Simulation summary

1. SiMe3(NHSiMe3) adsorbed on bare Mo(110), coverage 0.89 per nm², intact: vdW-DF2 (remark: the same calculation in r2SCAN+rVV10 missed its lab check) electronic adsorption energy ΔE_ads, exothermic negative -0.57 eV
2. HfCp(NMe2)3 adsorbed on Si(100)-(2×1), with one F on each dimer atom, coverage 0.85 × 10¹⁴ cm⁻², molecular state: HSE06-D3//r2SCAN+rVV10 (remark: not checked against measurements; partly dissociated, with a bond stretched by over 18%; at best metastable, as a reacted form is lower in r2SCAN+rVV10) electronic adsorption energy ΔE_ads, exothermic negative -1.19 eV